Cr2Ta4C3 (No. 156), W_Ta (site 4 of 4), 1 of 16 replaced | r²SCAN | energy of substitution: 0.78 eV
InSc3S (No. 166), Bi_In, 1 of 7 replaced | r²SCAN | energy of substitution: 0.44 eV
Pd2La2O5 (No. 84), Ag_Pd, 1 of 8 replaced | GGA-PBEsol | energy of substitution: 1.20 eV
rhombohedral β-CuCNS, Ru_Cu, 1 of 8 replaced | MS0 (remark: doubtful: it includes the strain energy of another functional's geometry) | energy of substitution: 2.33 eV
CoAlSi (F-43m), Ir substituting for Co, 1 in 8 | HSE | energy of substitution: -1.39 eV
Cu3Au-type SnNi3, Hf_Sn, 1 of 8 replaced | HSE (remark: doubtful: it includes the strain energy of another functional's geometry) | energy of substitution: -1.29 eV
ordered In0.5Ga0.5Se (No. 156), Br_Se (site 4 of 4), 1 of 16 replaced | DFT-LDA (remark: doubtful: it includes the strain energy of another functional's geometry) | energy of substitution: 0.24 eV
Mg3VRh4 (R-3m), Cu substituting for Rh (next to 7 Mg, 6 Rh and 1 V), 1 in 16 | r²SCAN | energy of substitution: 1.04 eV
alpha-ThSi2-type CaSi2, Cd_Ca, 1 of 18 replaced | r²SCAN | energy of substitution: 3.22 eV
Mg9Si5 (No. 176), Ru_Si (site 1 of 3), 1 of 10 replaced | HSE | energy of substitution: 1.97 eV
Sn4Zn3CuBa2 (No. 21), Ge_Sn (site 1 of 3), 1 of 12 replaced | r²SCAN | energy of substitution: 0.25 eV
wurtzite CdTe, Zn_Cd, 1 of 18 replaced | r²SCAN | energy of substitution: 0.09 eV